Computed values

compound & system & method & remark & Ru 3d5/2 core-level binding energy relative to EF (calibrated against one experimental peak) [eV] & binding energy offset of the ruthenium 3d5/2 photoemission peak from the substrate's own peak [eV] \\
\hline
Ru(0001) with a quarter monolayer of atomic oxygen adsorbed at hcp hollows in a (2×2) arrangement & surface Ru atom (bonded to 9 Ru, and to O and C of the adsorbate; 1.2 Å below the adsorbate-free surface's top heavy atom; one of 2 alike) beside intact adsorbed RuCpEt(CO)2, at a coverage of 0.99/nm² & PBEsol ΔSCF on r2SCAN+rVV10 geometries & its lab check passed, but had no case like this; at best metastable, as a reacted form is lower & 279.82 & -0.17 \\